Simulation summary

Calculations on ScSbF6 (Cc) with the RPA on the rivals' mixture (on r2SCAN's orbitals) yield a RPA energy with respect to decomposition products of 3 meV per atom.

With the RPA on the rivals' mixture (on r2SCAN's orbitals), we obtain for Li5N (C2/c) a RPA energy with respect to decomposition products of 48 meV per atom.

Calculations on AlSnF7 (Imma) with the RPA on the rivals' mixture (on r2SCAN's orbitals) yield a RPA energy with respect to decomposition products of 18 meV per atom.

Calculations on Mg2O(CN2) (R-3m) with the RPA on the rivals' mixture (on r2SCAN's orbitals) yield a RPA energy with respect to decomposition products of 33 meV per atom.

Calculations on Sc2Ti3N6 (C2/m) with the RPA on the rivals' mixture (on r2SCAN's orbitals) yield a RPA energy with respect to decomposition products of 84 meV per atom.

With the RPA on the rivals' mixture (on r2SCAN's orbitals), we obtain for ScAsS (Pnma) a RPA energy with respect to decomposition products of 42 meV per atom.

Calculations on AlSi3C3N (P3m1) with the RPA on the rivals' mixture (on r2SCAN's orbitals) yield a RPA energy with respect to decomposition products of 31 meV per atom.

Calculations on Cu6InP3 (R3m) with the RPA on the rivals' mixture (on r2SCAN's orbitals) yield a RPA energy with respect to decomposition products of 64 meV per atom.

With the RPA on the rivals' mixture (on r2SCAN's orbitals), we obtain for Hf2S5 (P21/m) a RPA energy with respect to decomposition products of 8 meV per atom.